Within DFT-r2SCAN, tetragonal Ge3ScZr4 in I4/mcm is found to have a ΔHf of -0.81 eV per atom.
The point defect v_Sn[0] in orthorhombic Ni4Pd4ScSn8Zr7 in Imm2 (Sn-rich conditions) was studied in DFT-r2SCAN, where its formation enthalpy equals 3.94 eV.
Within DFT-r2SCAN, cubic AgMoO3 in Pm-3m is found to have a volume per atom of 11.8 Å³/atom.
The (01-1) surface of triclinic (C16H17ONSe)(C16H17O2N) in P1 was studied in r2SCAN+D4, where its E_surf equals 0.10 J m-2.
a (103)-oriented orthorhombic La2N3Ti surface in Immm was studied in DFT-r2SCAN, where its E_surf equals 0.57 J m-2.
Th2GeTe in R-3m was studied in DFT-r2SCAN, where its volume per atom equals 30.3 Å³/atom.
The (010) surface of Sc2ZrGe3 in Cmcm was studied in DFT-r2SCAN, where its vacuum work function equals 3.02 eV.
a (331)-oriented cubic Os2SiTa surface in Fm-3m was studied in DFT-r2SCAN, where its E_surf equals 1.41 J m-2.
monoclinic Bi5Pt2 in C2/c was studied in r2SCAN+rVV10, where its net spin moment equals 0.00 Bohr magnetons per atom.
Within DFT-r2SCAN, trigonal Al3AuRh in P3m1 is found to have a mass density of 7.83 g/cm^3, a decomposition energy ΔEd (compound minus competing phases) of 14 meV per atom, an E_coh per atom of 4.67 eV per atom and a DOS at EF of 0.18 per eV per atom.
TiVC2 in R-3m was studied in RPA on RPBE's orbitals, for r2SCAN+rVV10's lowest face, where its RPA surface energy equals 1.80 J m-2.
tetragonal BaBeTe2 in I4/mcm was studied in r2SCAN+rVV10, where its K0 equals 43 GPa.
Within DFT-r2SCAN, rhombohedral Ca3MgS4 in R-3m is found to have a ΔHf of -2.25 eV per atom.
Within r2SCAN+rVV10, tetragonal GeTe2 in I-42d is found to have a shear modulus of 10 GPa and an elastic modulus of 24 GPa.
Within DFT-r2SCAN, monoclinic HfN3Y2 in C2/m is found to have a K0 of 204 GPa.
hexagonal CaTe in P6_3/mmc was studied in the study of doping limits (r2SCAN+rVV10, against HSE06's band edges), where its n-type doping limit (E_CBM − EF) equals -0.60 eV, its p-type pinning energy relative to the VBM equals -0.05 eV and its larger of the n-type and p-type doping limits equals -0.05 eV.